r2SCAN run on FeCo4Ga3 in R-3m, under biaxial strain of -3% in the (0001) plane finished: N(E) within ~0.2 eV of E_F = 0.405 states/eV per atom, degree of spin polarisation around E_F = 23.98 %, maximum atom-resolved spin moment = 2.886 Bohr magnetons
HSE12s run on Ag4Ni4Bi in I4/mmm, at the lattice parameters of Ag4Cd4Bi finished: N(E) within ~0.2 eV of E_F = 0.330 states/eV per atom, degree of spin polarisation around E_F = -1.39 %, maximum atom-resolved spin moment = 1.032 Bohr magnetons
optB88-vdW run on Sc2AgGa2 in P4/mbm finished: N(E) within ~0.2 eV of E_F = 0.685 states/eV per atom
HSE06 run on TaCu3 in P-6m2 finished: N(E) within ~0.2 eV of E_F = 0.446 states/eV per atom, mean magnitude of the group velocity on the Fermi surface = 5.628 10⁵ m/s, Voigt–Reuss–Hill shear modulus = 40.64 GPa, polycrystalline Young's modulus (Hill) = 110.6 GPa, elastic constant C11 = 187.0 GPa, elastic constant C12 = 127.2 GPa
WC run on Au2AgSn4 in R-3m, at the lattice parameters of Pt2AgSn4 finished: N(E) within ~0.2 eV of E_F = 0.391 states/eV per atom
PBEsol run on CrPt5 in P4/mmm, under biaxial strain of +0.5% in the (001) plane finished: N(E) within ~0.2 eV of E_F = 1.258 states/eV per atom, degree of spin polarisation around E_F = 5.18 %, maximum atom-resolved spin moment = 0.479 Bohr magnetons, magnetocrystalline anisotropy energy (MAE, easy axis positive) = 0.003 meV/atom, volumetric magnetocrystalline anisotropy K_mc (positive for easy axis, negative for easy plane) = 0.032 MJ/m³, orbital magnetic moment of the most magnetic element = 0.012 Bohr magnetons
HSE06 run on Sr2Pt4AgSb3 in P-4m2 (remark: doubtful) finished: N(E) within ~0.2 eV of E_F = 0.330 states/eV per atom
PBEsol run on Au3AgSn3 in Cm, -1% biaxial strain in the (100) plane finished: N(E) within ~0.2 eV of E_F = 0.361 states/eV per atom, strain energy per atom = 1.245 meV/atom, mean in-plane stress σ_∥ (positive = tensile) = -0.895 GPa
HSE06 run on B4N2PSb in Cm, under biaxial strain of -1% in the (100) plane finished: N(E) within ~0.2 eV of E_F = 0.079 states/eV per atom
HSE06 run on TiMo5NiPt in Pmm2 finished: N(E) within ~0.2 eV of E_F = 0.736 states/eV per atom
optB86b-vdW run on Fe3CoMnNi in P4mm, under biaxial strain of +1.6% in the (001) plane finished: N(E) within ~0.2 eV of E_F = 1.381 states/eV per atom, degree of spin polarisation around E_F = -23.28 %, maximum atom-resolved spin moment = 2.683 Bohr magnetons
mBEEF run on NiAgBr6 in C2/m finished: N(E) within ~0.2 eV of E_F = 0.543 states/eV per atom
r2SCAN run on Cu6AuSn in P-6m2 finished: N(E) within ~0.2 eV of E_F = 0.316 states/eV per atom
PBEsol run on La2Mo2Al2C in C2/m, at the lattice parameters of La2Fe2Al2C finished: N(E) within ~0.2 eV of E_F = 0.834 states/eV per atom
TM run on FeSn in P6/mmm finished: N(E) within ~0.2 eV of E_F = 0.674 states/eV per atom, degree of spin polarisation around E_F = -12.76 %, maximum atom-resolved spin moment = 1.993 Bohr magnetons; vs experimental value: ordered moment 1.55 μB (for Fe, 4.2 K)
PBEsol run on LaYAg3Zn in Cm, under biaxial strain of +1% in the (100) plane finished: N(E) within ~0.2 eV of E_F = 0.699 states/eV per atom, strain energy per atom = 0.947 meV/atom, mean in-plane stress σ_∥ (positive = tensile) = 0.782 GPa